DFT results

## Sc3TlB [R-3m, No. 166], C_B defect, 1 of 7 replaced
rev-vdW-DF2 results
remark: doubtful: it includes the strain energy of another functional's geometry
substitution energy: -1.52 eV

## NaZn2InS4 [Cm, No. 8]
MACE-MPA-0 (machine-learned potential) results
Debye temperature from elastic wave velocities: 241.0 K

## Fe5Co [P-3m1, No. 164]
DFT-PBEsol results
volume per atom: 11.0 Å³ per atom

## WMoAl10 [P312], Sn substituting for Al (site 1 of 5), 1 in 30
DFT-PBEsol results
DOS within ~0.4 eV of EF: 0.209 states/eV per atom

## Mg6Pt5Ag, (001) film, about 14 Å thick ({101} on the underlying tetragonal axes), with Zn for the outermost Mg
DFT-HSE06 results
DOS within ~0.2 eV of EF: 0.240 states/eV per atom

## SrAuSi [P6_3/mmc, No. 194]
DFT-r2SCAN results
a-axis lattice constant: 4.272 Å
c-axis length: 9.325 Å

## AuInSe2 [Fmm2, No. 42]
DFT-HSE06 results
calculated energy band gap: 2.53 eV

## Y5Ag2In [I4/mcm, No. 140], Vac_In⁰ defect, supercell size: 32 atoms
DFT-r2SCAN results
DOS within ~0.4 eV of EF: 1.080 states/eV per atom

## Sc4RhCu2Ga [R-3m, No. 166], (10-10) slab, slab thickness = 4.0 Å
SG4 results
work function: 3.14 eV

## dirhodium trioxide (Rh2O3) [Pbcn, No. 60], S_O defect (site 1 of 2), 1 of 24 replaced
DFT-r2SCAN results
substitution energy: 1.78 eV

## magnesium boronitride (Mg3BN3) [P4/mmm, No. 123], Mn_B defect, 1 of 8 replaced
DFT-PBEsol results
remark: doubtful: differences from other cells or methods may come from unequal k-meshes, smearings or other settings
largest atomic spin magnetic moment: 1.017 μB

## Gd2S3-type Sc2O3 [Pnma]
DFT (LDA) results
remark: doubtful: it includes the strain energy of another functional's geometry
formation energy: -3.97 eV atom⁻¹
observed: Sc2O3 (Ia-3): formation enthalpy = -1906.7 kJ/mol (298 K)